First-principles data

When tetragonal Cu2InGaS4 (I-42m, no. 121) is calculated with HSE06+SOC, the undoped electrical conductivity over relaxation time at 900 K is 0.0010 ×10¹⁸ per Ω m s.

We ran r2SCAN+SOC on tetragonal TaN (I4_1md, no. 109) (remark: The undoped crystal's own electrons and holes change the coefficient by 10 μV/K or more up to 10¹⁸ per cm³ at 600 K and up to 10¹⁹ at 900 K, and the second set's often at heavier doping and lower temperature too. Those values hang on the gap, and on giving electrons and holes the same relaxation time. r2SCAN usually makes a gap too narrow. HSE06 gives these bands a gap of 0.75 eV) and found that its undoped electrical conductivity over relaxation time at 300 K is 9.9e-05 ×10¹⁸ per Ω m s, its undoped electrical conductivity over relaxation time at 600 K is 0.046 ×10¹⁸ per Ω m s and its undoped electrical conductivity over relaxation time at 900 K is 0.47 ×10¹⁸ per Ω m s.

We ran HSE06+SOC on monoclinic Sc2SnTe4 (C2/m, no. 12) and found that its undoped electrical conductivity over relaxation time at 300 K is 0.0085 ×10¹⁸ per Ω m s, its undoped electrical conductivity over relaxation time at 600 K is 0.33 ×10¹⁸ per Ω m s and its undoped electrical conductivity over relaxation time at 900 K is 1.5 ×10¹⁸ per Ω m s.

When tetragonal CsAgCl3 (I4/mmm, no. 139) is calculated with HSE06+SOC, the undoped electrical conductivity over relaxation time along the a axis at 300 K is 120 ×10¹⁸ per Ω m s, the undoped electrical conductivity over relaxation time along the a axis at 600 K is 120 ×10¹⁸ per Ω m s, the undoped electrical conductivity over relaxation time along the a axis at 900 K is 120 ×10¹⁸ per Ω m s, the undoped electrical conductivity over relaxation time along the c axis at 300 K is 58 ×10¹⁸ per Ω m s, the undoped electrical conductivity over relaxation time along the c axis at 600 K is 60 ×10¹⁸ per Ω m s and the undoped electrical conductivity over relaxation time along the c axis at 900 K is 62 ×10¹⁸ per Ω m s.

We ran r2SCAN+SOC on hexagonal DyPdSb (P6_3mc, no. 186) (remark: The undoped crystal's own electrons and holes change the coefficient by 10 μV/K or more up to 10²⁰ per cm³ at 300 K, up to 10²⁰ at 600 K and up to 10²⁰ at 900 K, and the second set's often at heavier doping and lower temperature too. Those values, of which some even have their sign reversed, hang on the overlap, and on giving electrons and holes the same relaxation time. In the DFT code and without spin-orbit coupling, HSE06 gives these bands no gap) and found that its undoped electrical conductivity over relaxation time along the a axis at 300 K is 27 ×10¹⁸ per Ω m s, its undoped electrical conductivity over relaxation time along the a axis at 600 K is 31 ×10¹⁸ per Ω m s, its undoped electrical conductivity over relaxation time along the a axis at 900 K is 36 ×10¹⁸ per Ω m s, its undoped electrical conductivity over relaxation time along the c axis at 300 K is 13 ×10¹⁸ per Ω m s, its undoped electrical conductivity over relaxation time along the c axis at 600 K is 15 ×10¹⁸ per Ω m s and its undoped electrical conductivity over relaxation time along the c axis at 900 K is 18 ×10¹⁸ per Ω m s.

When tetragonal Ba2Ca2Sb2S (I4/mmm, no. 139) is calculated with r2SCAN+SOC (remark: The undoped crystal's own electrons and holes change the coefficient by 10 μV/K or more up to 10¹⁹ per cm³ at 900 K, and the second set's often at heavier doping and lower temperature too. Those values hang on the gap, and on giving electrons and holes the same relaxation time. r2SCAN usually makes a gap too narrow. HSE06 gives these bands a gap of 0.88 eV), the undoped electrical conductivity over relaxation time at 600 K is 0.0046 ×10¹⁸ per Ω m s and the undoped electrical conductivity over relaxation time at 900 K is 0.079 ×10¹⁸ per Ω m s.

We ran r2SCAN+SOC on trigonal ZnVAsO6 (P-31c, no. 163) and found that its undoped electrical conductivity over relaxation time at 900 K is 0.00070 ×10¹⁸ per Ω m s.

We ran HSE06+SOC on hexagonal LiBaP (P6_3/mmc, no. 194) and found that its undoped electrical conductivity over relaxation time at 900 K is 0.00037 ×10¹⁸ per Ω m s.

When triclinic CuP10 (P-1, no. 2) is calculated with HSE06+SOC, the undoped electrical conductivity over relaxation time at 900 K is 0.00042 ×10¹⁸ per Ω m s.

When cubic Ba4O3 (P-43m, no. 215) is calculated with HSE06+SOC, the undoped electrical conductivity over relaxation time at 300 K is 0.0011 ×10¹⁸ per Ω m s, the undoped electrical conductivity over relaxation time at 600 K is 0.22 ×10¹⁸ per Ω m s and the undoped electrical conductivity over relaxation time at 900 K is 1.6 ×10¹⁸ per Ω m s.

When monoclinic Ag2VO2(PO4) (C2/m, no. 12) is calculated with r2SCAN+SOC (remark: The holes are so heavy that they may hop rather than move in bands, which the calculation assumes), the undoped electrical conductivity over relaxation time at 900 K is 6e-05 ×10¹⁸ per Ω m s.

When orthorhombic Mg6Sn2Si (Immm, no. 71) is calculated with r2SCAN+SOC (remark: The undoped crystal's own electrons and holes change the coefficient by 10 μV/K or more up to 10¹⁸ per cm³ at 300 K, up to 10¹⁹ at 600 K and up to 10²⁰ at 900 K, and the second set's often at heavier doping and lower temperature too. Those values, of which some even have their sign reversed, hang on the gap, and on giving electrons and holes the same relaxation time. r2SCAN usually makes a gap too narrow. HSE06 gives these bands a gap of 0.26 eV), the undoped electrical conductivity over relaxation time along the a axis at 300 K is 0.071 ×10¹⁸ per Ω m s, the undoped electrical conductivity over relaxation time along the a axis at 600 K is 1.5 ×10¹⁸ per Ω m s, the undoped electrical conductivity over relaxation time along the a axis at 900 K is 5.9 ×10¹⁸ per Ω m s, the intrinsic electrical conductivity in the b direction divided by the relaxation time at 300 K is 0.027 ×10¹⁸ per Ω m s, the intrinsic electrical conductivity in the b direction divided by the relaxation time at 600 K is 0.89 ×10¹⁸ per Ω m s and the intrinsic electrical conductivity in the b direction divided by the relaxation time at 900 K is 4.0 ×10¹⁸ per Ω m s.

When rhombohedral Li2BaMg2Ge2 (R-3m, no. 166) is calculated with r2SCAN+SOC (remark: The undoped crystal's own electrons and holes change the coefficient by 10 μV/K or more up to 10²⁰ per cm³ at 300 K, up to 10²⁰ at 600 K and up to 10²⁰ at 900 K, and the second set's often at heavier doping and lower temperature too. Those values, of which some even have their sign reversed, hang on the overlap, and on giving electrons and holes the same relaxation time. r2SCAN can close a real gap. HSE06 gives these bands no gap), the undoped electrical conductivity over relaxation time at 300 K is 9.5 ×10¹⁸ per Ω m s, the undoped electrical conductivity over relaxation time at 600 K is 14 ×10¹⁸ per Ω m s and the undoped electrical conductivity over relaxation time at 900 K is 19 ×10¹⁸ per Ω m s.

When rhombohedral MgTiN2 (R-3m, no. 166) is calculated with r2SCAN+SOC (remark: The undoped crystal's own electrons and holes change the coefficient by 10 μV/K or more up to 10¹⁸ per cm³ at 600 K and up to 10¹⁹ at 900 K, and the second set's often at heavier doping and lower temperature too. Those values hang on the gap, and on giving electrons and holes the same relaxation time. r2SCAN usually makes a gap too narrow. HSE06 gives these bands a gap of 1.27 eV), the undoped electrical conductivity over relaxation time at 300 K is 1.4e-05 ×10¹⁸ per Ω m s, the undoped electrical conductivity over relaxation time at 600 K is 0.020 ×10¹⁸ per Ω m s and the undoped electrical conductivity over relaxation time at 900 K is 0.29 ×10¹⁸ per Ω m s.

When rhombohedral AgBiIn4S8 (R3m, no. 160) is calculated with HSE06+SOC, the undoped electrical conductivity over relaxation time along the a axis at 600 K is 0.015 ×10¹⁸ per Ω m s, the undoped electrical conductivity over relaxation time along the a axis at 900 K is 0.20 ×10¹⁸ per Ω m s, the undoped electrical conductivity over relaxation time along the c axis at 600 K is 0.019 ×10¹⁸ per Ω m s and the undoped electrical conductivity over relaxation time along the c axis at 900 K is 0.26 ×10¹⁸ per Ω m s.

When orthorhombic ZnAs (Pbca, no. 61) is calculated with HSE06+SOC, the undoped electrical conductivity over relaxation time at 600 K is 0.0014 ×10¹⁸ per Ω m s and the undoped electrical conductivity over relaxation time at 900 K is 0.046 ×10¹⁸ per Ω m s.